First-principles data

optB86b-vdW gives HgKSb [P6$_{3}$/mmc, No. 194] a magnetization M of 0.00 μ_B/atom.
r2SCAN predicts that NiLiH$_{2}$ [P4/mmm, No. 123] has a magnetization M of 0.00 μ_B/atom.